Simulation summary

When SrCa₂CuN [P4/mmm, no. 123] is calculated with DFT-LDA, the mean density of states in a window of roughly ±0.2 eV centred on EF is 0.582 states/eV per atom.